Calculated properties

FeInO₃ (space group R32, no. 155), at p = 4 GPa by PBE → largest local spin magnetic moment μ_spin 3.848 μB